{"compound": "Ni₆GaSn", "space_group": "P6̄m2", "system": "+2.4% biaxial strain parallel to (0001)", "method": "DFT-PBE", "remark": "doubtful", "density of states within about 0.2 eV of the Fermi level [states/eV per atom]": 0.795}
{"compound": "HfZn2", "space_group": "Fd-3m", "system": "on the lattice of HfCo2", "method": "DFT-PBEsol", "density of states within about 0.2 eV of the Fermi level [states/eV per atom]": 1.002, "shear modulus (Hill average) [GPa]": 111.2, "Young's modulus (Hill average) [GPa]": 293.7, "elastic constant C11 [GPa]": 425.3, "elastic constant C12 [GPa]": 197.8, "elastic constant C44 [GPa]": 109.5}